Calculations on the reaction Al* + F* + CH4(g) → Al(CH3)* + HF(g) at a top Al atom (originally bonded to 6 F) on α-AlF3(01-12) at its sixfold-coordinated site (1.92 nm² surface cell) with HSE06-D3(BJ)//r2SCAN+rVV10 (remark: not checked against measurements) yield a reaction energy of the ligand's uptake of 2.00 eV.